Calculated properties

formula & symmetry & method & static dielectric constant ε$_{0}$ & observed \\
\hline
BiMn2O2(PO4) & Pnma & r2SCAN+U and HSE06 & 15.9 & - \\
Na3Rh(NO2)6 & R-3m & r²SCAN & 5.5 & - \\
trirutile LiNbWO$_{6}$ & - & r²SCAN & 231.0 & - \\
Sr2P2O7 & Pnma & r²SCAN & 8.9 & static permittivity 7.1 (α, ceramic, microwave frequency) \\
elpasolite cesium sodium yttrium fluoride & - & r²SCAN & 7.7 & - \\
cesium sodium vanadium fluoride (Cs$_{2}$NaVF$_{6}$) & No. 12 & r2SCAN+U and HSE06 & 6.4 & - \\
Y$_{3}$Sb$_{5}$O$_{12}$ & No. 217 & r²SCAN & 18.0 & - \\
cubic rubidium hexafluoromanganate(IV) & - & r2SCAN+U and HSE06 & 4.9 & - \\
Zn2VIO7 & Pc & r²SCAN & 13.7 & - \\
calcium cadmium phosphide (CaCd$_{2}$P$_{2}$) & No. 164 & r²SCAN & 20.2 & - \\
Ba2OTe & P4/nmm & r2SCAN and r2SCAN+rVV10 & 14.9 & - \\
Er3O2F5 & Pnma & r²SCAN & 11.8 & - \\
SrNbSbO$_{6}$ & No. 163 & r²SCAN & 14.3 & - \\
MgMnGa2O6 & R3 & r2SCAN+U and HSE06 & 12.9 & - \\
zircon-type calcium chromate & - & r²SCAN & 8.0 & - \\
FeSb$_{2}$F$_{12}$ & No. 2 & r2SCAN+U+rVV10 and HSE06 & 4.6 & - \\
gallium tantalate (GaTaO$_{4}$) & No. 65 & r²SCAN & 43.5 & - \\
NaNd(SO$_{4}$)$_{2}$ & No. 2 & r²SCAN & 7.7 & - \\
gadolinium titanium oxide (Gd$_{2}$Ti$_{4}$O$_{11}$) & No. 15 & r2SCAN and HSE06 & 25.2 & - \\
cubic antiperovskite Ca$_{3}$PN & - & r²SCAN & 41.8 & - \\
MnGe$_{2}$F$_{6}$ & No. 14 & r2SCAN+U and HSE06 & 6.1 & - \\
BiSc$_{2}$SbO$_{8}$ & No. 65 & r²SCAN & 15.3 & - \\
CrVO4-type vanadium(III) phosphate & - & PBEsol+U & 9.0 & - \\
BaSrMgAsP & Cmc21 & r2SCAN and r2SCAN+rVV10 & 15.2 & - \\